Simulation summary

When La4N2Te2Se [C2/m] is calculated with r²SCAN+rVV10, the average Bader volume per La atom is 22.4 Å^3, the average Bader volume per N atom is 16.9 Å^3, the average Bader volume per Te atom is 45.1 Å^3 and the average Bader volume per Se atom is 31.9 Å^3.